| Formula | Space group | System | Theory | Remark | Result |
|---|---|---|---|---|---|
| tetragonal Sr₄ZnO₅ | #79 | (1 3 0) facet | r2SCAN | - | ionization energy 3.79 eV |
| Hf4Co7Ge6 | Im-3m | - | r2SCAN | - | formation energy -0.51 eV/atom |
| YRhO3 | Pnma | (001) surface | r2SCAN | - | surface energy 1.86 J/m2 |
| triclinic Bi₄MnFe₃O₁₂ | #1 | (1 0 2) facet | r²SCAN+rVV10 | from the mean of two faces 0.7 eV apart | semilocal electron affinity 3.61 eV; semilocal ionisation energy 4.39 eV |
| rhombohedral CdAl₄Sb₄Te | #160 | - | HSE06 | - | theoretical band gap 1.82 eV |
| monoclinic CuMgInTe₃ | #8 | - | derived from HSE06, and from the study of doping limits (r²SCAN+rVV10, against HSE06's band edges) | - | span between the two doping limits 0.67 eV |
| cubic MoP₂O₇ | #205 | - | r²SCAN+U | - | theoretical band gap 1.34 eV |
| orthorhombic barium tetratitanate | #59 | - | r2SCAN | - | depth of the self-trapped electron's level 0.96 eV; electron self-trapping energy 0.24 eV; depth of the level of an electron self-trapped on Ti 0.96 eV |